Calculated properties

compound & symmetry & method & atomic volume [Å³ per atom] \\
\hline
NbMo & Pm-3m & r2SCAN+SOC & 16.7 \\
RbAgI₂ & P-3m1 & DFT (PBEsol) & 35.4 \\